[rev-vdW-DF2] CH2C(O)CHC(CH2)O(a) → CH2C(O)CHC(CH)O(a) + H(a) on the Rh(111) surface with a preadsorbed iodine density of 3.0 atoms/nm², 1.01 nm² of surface per periodic cell (remark: this method missed its lab check on clean surfaces' barriers): transition-state energy relative to the adsorbed reactant = 1.05 eV, reverse activation energy relative to the separately adsorbed products = 0.64 eV, change in apparent activation energy relative to the clean surface, both measured from the gas phase = 0.21 eV
[transition-state theory on rev-vdW-DF2//r2SCAN+rVV10] Si(111), with one H on each top Si atom, etch step (*Si)Ge(OH)3 + HCl(g) → *SiH + GeCl(OH)3(g) (HCl breaking the last Ge-Si back bond), 1.15 nm² cell (remark: r2SCAN+rVV10 missed its lab check on barriers): log10 of the forward rate per vacant site (s⁻¹) from the gas at a reactant partial pressure of 1 Torr and 25 °C = -18.0, log10 of the forward rate per vacant site (s⁻¹) from the gas at a reactant partial pressure of 1 Torr and 250 °C = -9.7, log10 of the forward rate per vacant site (s⁻¹) from the gas at a reactant partial pressure of 1 Torr and 600 °C = -5.1, log10 of the forward rate constant (s⁻¹) at 25 °C, starting from the adsorbed reactant = -14.5, log10 of the forward rate constant (s⁻¹) at 250 °C, starting from the adsorbed reactant = -3.2, log10 of the forward rate constant (s⁻¹) at 600 °C, starting from the adsorbed reactant = 2.8
[transition-state theory on ωB97M-V//PBE0-D3(BJ)] the gas-phase reaction TeH(iBu) → TeH2 + Me2C=CH2 (remark: not checked against measurements; spin-contaminated): log10(k∞/s⁻¹) at 200 °C = -8.2, log10(k∞/s⁻¹) at 300 °C = -4.1, log10(k∞/s⁻¹) at 400 °C = -1.3
[rev-vdW-DF2] hydroxylated α-Al2O3(0001), with 15.3 bridging OH per nm², band of the rock of CH3 bonded to O (2 modes per cell) at the reacting site after the step O-H* + Hf(MeCp)2Me(OMe) → O-Hf(MeCp)2(OMe)* + CH4, 1.4 nm² cell (remark: not checked against measurements; the product may have lower forms): infrared intensity I⊥ (per cell, field perpendicular to the surface plane) = 14 km/mol
[r2SCAN+rVV10//rev-vdW-DF2] H atom transfer from adsorbed CH2NH to the Si-terminated NiSi2(111) surface, leaving CHNH* (remark: the same calculation in rev-vdW-DF2 missed its lab check): transition-state energy relative to the adsorbed reactant = 0.99 eV, transition-state energy referenced to the vapor-phase reactant = -0.57 eV
[r2SCAN+rVV10//rev-vdW-DF2] the reaction Ir(MeCp)(cod)* → Ir(cyclo[CCH2CH2CHCHCH2CH2CH])(MeCp)* + H* on Ir(111) precovered with 1.2 (MeCp) per nm², 1.61 nm² cell, cod: 1,5-cyclooctadiene (remark: the same calculation in rev-vdW-DF2 missed its lab check on clean surfaces' barriers; the barrier may be too high, as the path starts above the reactants' lowest state; it binds differently on the clean surface; the clean surface's value is doubtful): change in apparent activation energy relative to the clean surface, both measured from the gas phase = 0.65 eV
[DD-PBE0] hydrogen interstitial (H_i) in a-In-Ga-Zn-O with In:Ga:Zn = 1:3:6, 154-atom cell, configuration 8, Fermi energy at the conduction band edge, ½H2 reference (remark: a learned potential made the glass; not checked against measurements): formation energy E^f[X^q] of the lowest-energy site, q = +1 = -0.41 eV, formation energy at the most stable site in charge state -1 (hydride only at charge -1) = -0.01 eV
[RPBE on rescaled r2SCAN geometries] PtSi (space group Pnma), free-standing 0.44 nm diameter [001] nanowire, 6 atoms per repeat, as Pt3Si3 (remark: this method missed its lab check on elements' work functions; partly reconstructed from the ideal cut; counted from a Fermi level inside its gap): electron work function = 4.41 eV
[r2SCAN with semicore states] amorphous oxide with a metal composition of In:Ga:Zn = 3:1:1, O atom (bonded to 2 In, 1 Ga and 1 Zn at 1.97 to 2.27 Å), melt-quench model no. 1, without defects (remark: such values missed their lab check; a learned potential made the glass): ¹⁷O C_Q = 1.10 MHz
[HSE06-D3(BJ) on r2SCAN+rVV10 geometries] a parallel bilayer of SnSe2 on ZrSe2 in AbC CaB stacking, sites lettered from the bottom, anions in capitals, strained to a common lattice (remark: not checked against measurements): ΔV (top vacuum − bottom vacuum) = 84.0 mV
[PBE0-D3(BJ)//ωB97X-D3(BJ)] gaseous NOI, name: iodooxonitrogen (remark: not checked against measurements; not a one-electron transition, so may not be a spectrum's first strong band): vertical photodetachment energy of the anion (loosely associated fragments) = 2.94 eV
[transition-state theory on HSE06-D3(BJ)//r2SCAN+rVV10] model native oxide of Cu: Cu2O(100), bridging OH coverage 5.6 per nm², reaction Ru(EtCp)2 → C14H17Ru* + H* (by C-H scission, and then H2O leaves to the gas; Ru(EtCp)2 = bis(ethylcyclopentadienyl)ruthenium) at a full inhibitor layer of bis(dimethylamino)dimethylsilane (bound by SiMe2(NMe2)2 + H* → SiC4H12N* + C2H7N; 1.4 per nm²), 1.43 nm² surface unit cell, gas-phase pressure of 10 Pa (remark: not checked against measurements; with estimated vibrations): activation energy of the reaction from the adsorbed state, from the local Arrhenius slope at 250 °C = 1.53 eV, base-10 logarithm of the unimolecular rate constant from the adsorbed state in s⁻¹ at 250 °C = -1.8, log10 of the reverse rate constant in s⁻¹ at 250 °C = 10.4, Ea for desorption of the gaseous product (Arrhenius, 250 °C) = 0.72 eV, log10 of the rate coefficient for desorption of the gaseous product in s⁻¹ at 250 °C = 9.5, lg of the reactive collision probability at the surface at 250 °C = -13.1